First-principles data

Li$_2$ZnSiSeSTe$_2$ in #1; DFT-HSE06 (remark: doubtful); CBM effective mass: 0.30 m0
InGaS$_2$ in #186, nanosheet, 2 ML; r2SCAN+D3(BJ); CBM effective mass: 0.22 m0
In$_2$Sb$_4$O$_8$BrCl in #139; DFT-r2SCAN; CBM effective mass: 0.27 m0
Rb4HClBr2 in P2/m; DFT-r2SCAN (remark: doubtful); CBM effective mass: 1.36 m0
SrSe$_3$ in #113; DFT-r2SCAN; CBM effective mass: 0.63 m0
ScIn$_2$Ga$_4$AlAs$_8$ in #6; DFT-r2SCAN; CBM effective mass: 0.07 m0
InGa$_2$Te$_2$Se in #8, nanosheet, 1L; PBEsol+D3; CBM effective mass: 0.27 m0
BeTlSbCl$_6$ in #143, nanosheet, 1L; HSE12s; CBM effective mass: 4.60 m0
RaPtBr$_6$ in #166; DFT-r2SCAN (remark: doubtful); CBM effective mass: 0.41 m0
V$_2$MnBr$_6$ in #12, nanosheet, 1L; SOGGA (remark: not the ground state; doubtful: the gap is so narrow that the bands may be inverted); CBM effective mass: 1.37 m0
Hf$_2$Zr$_2$SnS$_{10}$ in #12; rVV10; CBM effective mass: 0.64 m0
Al$_3$As$_2$Sb in #186; HLE16; CBM effective mass: 0.13 m0